Calculated properties

titanium palladium nitride Ti₂PdN [P6₃/mmc]
functional: PBEsol
lowest zone-center optical phonon frequency (negative if imaginary): 60.15 cm^-1
phonon-limited in-plane resistivity ρ_ab at room temperature: 27.46 uOhm cm
c-axis resistivity due to electron-phonon scattering at room temperature: 40.78 uOhm cm
electron-phonon coupling strength λ: 0.448
electron mean free path λ (300 K): 4.039 nm

TaCdAg intermetallic [P4/nmm]
functional: PBEsol
lowest zone-center optical phonon frequency (negative if imaginary): 42.42 cm^-1

magnesium cobalt germanide MgCoGe [P4/nmm], -0.75% (001) biaxial strain
functional: PBEsol
lowest zone-center optical phonon frequency (negative if imaginary): 142.7 cm^-1

Na₂ZnSiTe₄ [I4̄]
functional: PBEsol
lowest zone-center optical phonon frequency (negative if imaginary): 27.44 cm^-1
average electronic part of the relative permittivity: 6.845
n_∞ (orientational average): 2.616

A15 Fe [Pm-3n]
functional: EAM (force field)
lowest zone-center optical phonon frequency (negative if imaginary): 115.2 cm^-1

TaMnIrAl intermetallic [F4̄3m], ε = +1.5% along [111], all other strain components zero
functional: LDA
lowest zone-center optical phonon frequency (negative if imaginary): 165.0 cm^-1

Mn₂CoAl intermetallic [F4̄3m], +1.5% shear deformation between [110] and [001]
functional: PBEsol
remark: doubtful
lowest zone-center optical phonon frequency (negative if imaginary): 252.9 cm^-1

Co₂ZnSn intermetallic [Fm3̄m], +2.4% (110) biaxial strain
functional: r2SCAN
lowest zone-center optical phonon frequency (negative if imaginary): 151.7 cm^-1

wurtzite InSb [P63mc], +1.5% uniaxial strain along [0001], other dimensions held
functional: r2SCAN
lowest zone-center optical phonon frequency (negative if imaginary): 33.39 cm^-1

BeCN₂ [I4̄2d], external pressure of 3 GPa
functional: r2SCAN
lowest zone-center optical phonon frequency (negative if imaginary): 137.0 cm^-1
κ_l,avg (300 K): 26.64 W/m·K
phonon thermal conductivity perpendicular to the c-axis at room temperature: 21.01 W/m·K
c-axis κ_lat at room temperature: 37.91 W/m·K
average lattice thermal conductivity of the isotopically pure crystal at room temperature: 26.69 W/m·K

MnAuNi intermetallic [I4mm]
functional: r2SCAN
remark: not the ground state
lowest zone-center optical phonon frequency (negative if imaginary): 137.6 cm^-1

Ru [R3̄m]
functional: PBEsol
lowest zone-center optical phonon frequency (negative if imaginary): 134.6 cm^-1

PtPdAgAl intermetallic [P4mm]
functional: PBEsol
lowest zone-center optical phonon frequency (negative if imaginary): 86.15 cm^-1
phonon-limited in-plane resistivity ρ_ab at room temperature: 4.315 uOhm cm
c-axis resistivity due to electron-phonon scattering at room temperature: 3.359 uOhm cm
electron-phonon coupling strength λ: 0.159
electron mean free path λ (300 K): 30.82 nm

HZnOF [Pnma]
functional: r2SCAN
lowest zone-center optical phonon frequency (negative if imaginary): 71.21 cm^-1

Al5GaSn [P4/mmm]
functional: HSE06
lowest zone-center optical phonon frequency (negative if imaginary): -30.37 cm^-1

cadmium mercury zinc sulfide CdHgZn₂S₄ [P4̄2m], +1.8% shear deformation between [110] and [001]
functional: Hartree-Fock+SOC
lowest zone-center optical phonon frequency (negative if imaginary): 50.71 cm^-1